Q: What does Meep, on r²SCAN give for Ga₃ZnMg₃ (C2/m, monoclinic)?
A: The polarization extinction ratio (PER) of the wire grid at 365 nm is 30.2 dB and the 365 nm transmittance as a wire-grid polarizer is 78 %.

Q: What does anisotropic Eliashberg theory in r²SCAN give for V₃Ti₂C₄ (C2/m, monoclinic)?
A: The T_c (anisotropic Eliashberg, r2SCAN) is 2.6 K.